Simulation summary

surface reaction SiCl₂F_ads → SiClF_ads + Cl_ads on NiSi(010) terminated by both Ni and Si atoms (axis convention b < a < c) / harmonic transition-state theory on r2SCAN+rVV10//rev-vdW-DF2 (remark: the same calculation in rev-vdW-DF2 missed its lab check on barriers) / 200 °C forward rate constant, log10(k/s⁻¹) 11.5 / 300 °C forward rate constant, log10(k/s⁻¹) 11.6 / 400 °C forward rate constant, log10(k/s⁻¹) 11.7 / log10 kb (s⁻¹ per site, unit coverages) at 300 °C 4.8
SiMe3(NEt2) adsorbed on 4H-SiC(0001), with one OH on each top Si atom, coverage 1.02 per nm², intact / r2SCAN+rVV10 (remark: an idealized termination) / net Bader charge of the adsorbate 0.02 e / VL shift upon adsorption -0.08 eV
the Al adatom on Al/Zr-terminated L12 Al3Zr(100), ideal cut, lowest-energy termination / RPBE (remark: the same calculation in r2SCAN missed its lab check on pure metals' adatoms) / migration energy barrier 0.34 eV / effective diffusion barrier, formation energy plus migration barrier, stoichiometric crystal at 300 °C 1.32 eV
gas-phase reaction ReCp(CO)2(SMe2) → ReCp(CO)2 + Me2S / PBE0-D3(BJ) (remark: not checked against measurements) / bond dissociation enthalpy at 298 K 210.1 kJ mol⁻¹ / entropy change of the reaction at 298 K and 1 bar 174 J/(mol K)